We ran r2SCAN meta-GGA on the Ba-La-Al compound Ba₃LaAl₈ in R3m, no. 160 and found that its PDOS(E_F) of barium 5d orbitals per eV per atom of Ba is 0.39, its PDOS(E_F) of lanthanum 5d orbitals per eV per atom of La is 0.54, its PDOS(E_F) of lanthanum 4f orbitals per eV per atom of La is 0.075 and its PDOS(E_F) of aluminum 3p orbitals per eV per atom of Al is 0.27.
When potassium strontium neptunium fluoride (K₂SrNpF₈) in Pmmm, no. 47 is calculated with r2SCAN+U, the formation energy is -3.76 eV per atom.
When Na2CaMgF6 in P21/c is calculated with r2SCAN meta-GGA, the modulus of the calcium nuclear quadrupole coupling e²Qq/h is 1.30 MHz, the highest pure quadrupole resonance frequency of calcium is 0.269 MHz, the electric field gradient V_zz at Mg is -0.40 ×10²¹ V/m², the EFG asymmetry parameter η at the Mg site is 0.93, the modulus of the magnesium nuclear quadrupole coupling e²Qq/h is 1.94 MHz and the highest pure quadrupole resonance frequency of magnesium is 0.518 MHz.
When huntite-type YCr₃(BO₃)₄ is calculated with r2SCAN+U, the in-plane (ab) hole effective mass is 3.7 m0 and the hole eff. mass (c direction) is 3.7 m0.
We ran r2SCAN shifted to the HSE06 gap + spin-orbit coupling on CdAt₂ in R3̄m, no. 166 and found that its long-wavelength refractive index is 2.58, its clamped-ion dielectric permittivity ε(∞) is 6.68, its RI at 589 nm is 2.87, its birefringence in the long-wavelength limit is 0.070, its Δn(589 nm) is 0.114 and its direct absorption edge (α = 1 μm⁻¹) is 1.59 eV.
When strontium iron nitride (Sr₂FeN₂) in C2/m, no. 12 is calculated with r2SCAN meta-GGA, the largest sphere-integrated spin magnetisation is 2.59 μB.
We ran r2SCAN meta-GGA on the Sr-Mg-Sn compound SrMgSn₃ in I4̄m2, no. 119 and found that its modulus of the magnesium nuclear quadrupole coupling e²Qq/h is 1.97 MHz and its highest pure quadrupole resonance frequency of magnesium is 0.592 MHz.
When the Sc-Ru-Ga compound Sc₃RuGa₂ in P4/mmm, no. 123 is calculated with r2SCAN meta-GGA, the Fermi-level density of states is 0.40 per eV per atom.
When Ge₂PoO₆ in P3̄1m, no. 162 is calculated with r2SCAN meta-GGA, the in-plane (ab) hole effective mass is 0.75 m0 and the hole eff. mass (c direction) is 0.47 m0.
We ran r2SCAN meta-GGA on yttrium hafnium tin nitride (Y₂Hf₂Sn₂N) in I4/mmm, no. 139 and found that its electron occupation of the 5p subshell per tin atom is 3.1, its occupied Sn 5p band centre relative to E_F is -2.62 eV, its electron occupation of the 2p subshell per nitrogen atom is 4.1 and its occupied N 2p band centre relative to E_F is -5.06 eV.
We ran r2SCAN+rVV10 on rubidium sodium palladium antimonide (RbNaPdSb₂) in Cmcm, no. 63 and found that its unscreened Drude plasma energy is 1.98 eV, its lowest of the three principal unscreened plasma energies is 0.37 eV, its lowest volume plasmon energy E_p is 9.63 eV, its solar absorptance of an opaque sample is 55 %, its luminous transmittance T_lum for a 10 nm thin film is 33 % and its spectral extent of optical hyperbolicity is 0.26 eV.
We ran r2SCAN+rVV10 on GaPSe₄ in I4̄, no. 82 and found that its n-type DOS effective mass is 0.67 m0, its conduction-band effective DOS at 300 K is 1.4e+19 cm⁻³, its CB1–CB2 separation is 1.00 eV, its hole effective mass is 0.79 m0, its density of states effective mass of holes is 1.3 m0 and its N_V (300 K) is 3.5e+19 cm⁻³.
We ran r2SCAN meta-GGA on layered perovskite Sr2RuO4 in I4/mmm and found that its average volume of strontium atoms by Bader partitioning is 16.3 Å3, its average volume of ruthenium atoms by Bader partitioning is 10.2 Å3 and its average volume of oxygen atoms by Bader partitioning is 13.3 Å3.
When tungsten iron boride (WFe₂B) in Cmcm, no. 63 is calculated with r2SCAN meta-GGA, the d_NN(Fe–B) is 2.12 angstrom and the d_NN(W–B) is 2.35 angstrom.
We ran r2SCAN+rVV10 on bismuth nickel selenide (BiNiSe) in P3m1, no. 156 and found that its interband ε_2 averaged over 800–2500 nm is 29.
When platinum ruthenium oxide (PtRu₂O₆) in P3̄m1, no. 164 is calculated with r2SCAN meta-GGA, the site-averaged Ru spin moment (incl. induced contributions) is 0.71 μB.
When potassium copper phosphide (K₃Cu₃P₂) in R3̄m, no. 166 is calculated with r2SCAN meta-GGA, the formation energy is -0.42 eV per atom.
We ran r2SCAN+U on MnPt3O6 in Cmmm and found that its CBM effective mass is 2.60 m0.
We ran r2SCAN meta-GGA on the Nb-Ir compound Nb₅Ir in Cmmm, no. 65 and found that its volume-normalized absorption cross section of a small nanosphere in water (400–700 nm) is 10 μm²/μm³ and its volume-normalized absorption cross section of a small nanosphere in water (700–1350 nm) is 3.3 μm²/μm³.
We ran r2SCAN+rVV10 on sodium gold antimonide (Na₅AuSb₂) in R3̄m, no. 166 and found that its electron occupation of the 5d subshell per gold atom is 9.8, its normalized first moment of the occupied Au 5d projected density of states about the VBM is -4.33 eV, its electron occupation of the 5s subshell per antimony atom is 1.7, its normalized first moment of the occupied Sb 5s projected density of states about the VBM is -8.78 eV, its electron occupation of the 5p subshell per antimony atom is 4.5 and its normalized first moment of the occupied Sb 5p projected density of states about the VBM is -1.61 eV.
When TbPuPBr2 in P3m1 is calculated with r2SCAN+rVV10, the unscreened Drude plasma energy is 1.68 eV, the lowest of the three principal unscreened plasma energies is 0.35 eV, the lowest volume plasmon energy E_p is 11.93 eV, the solar absorptance of an opaque sample is 70 %, the luminous transmittance T_lum for a 10 nm thin film is 76 % and the spectral extent of optical hyperbolicity is 0.01 eV.
We ran r2SCAN meta-GGA on the Ca-Pd-Zn compound Ca₂PdZn₅ in Cmcm, no. 63 and found that its mean Bader charge on calcium atoms is 1.40 e, its mean Bader charge on palladium atoms is -1.22 e and its mean Bader charge on zinc atoms is -0.31 e.
When potassium thallium cobalt oxide (K₃Tl₃CoO₈) in R3̄m, no. 166 is calculated with r2SCAN shifted to the HSE06 gap, the theoretical energy difference ΔE (absorption onset minus band gap) is 1.02 eV, the direct absorption edge (α = 10 μm⁻¹) is 3.18 eV, the 589 nm absorption coefficient due to k-conserving transitions is 0.30 per μm and the ideal PCE at 0.5 μm absorber thickness (direct transitions only) is 8.5 %.
We ran r2SCAN meta-GGA on Y5Ru4Ag in P4/mmm and found that its wavelength of the reflectance dip is 420 nm and its reflectivity at the dip is 36 %.